First-principles data

At the r2SCAN with the coupling to phonons level, La2Pt (space group R-3m) shows a γ (r2SCAN) of 14.24 mJ/(mol K²). At the r2SCAN with the coupling to phonons level, B3V (space group C2/m) shows a γ (r2SCAN) of 2.21 mJ/(mol K²). According to r2SCAN with the coupling to phonons, B2Ni3Sc (space group Imma) has a γ (r2SCAN) of 10.44 mJ/(mol K²). According to r2SCAN with the coupling to phonons, ZnZr6N4 (space group Cmcm) has a γ (r2SCAN) of 12.23 mJ/(mol K²). According to r2SCAN with the coupling to phonons, HfN3Zr5 (space group Cmmm) has a γ (r2SCAN) of 12.70 mJ/(mol K²). At the r2SCAN with the coupling to phonons level, Nb5Sb4 (space group I4/m) shows a γ (r2SCAN) of 14.70 mJ/(mol K²). At the r2SCAN with the coupling to phonons level, PrPtSn (space group P-62m) shows a γ (r2SCAN) of 2.43 mJ/(mol K²). According to r2SCAN with the coupling to phonons, C3Hf8N2 (space group C2/m) has a γ (r2SCAN) of 15.22 mJ/(mol K²). According to r2SCAN with the coupling to phonons, mu-phase Ni6Ta7 has a γ (r2SCAN) of 41.83 mJ/(mol K²).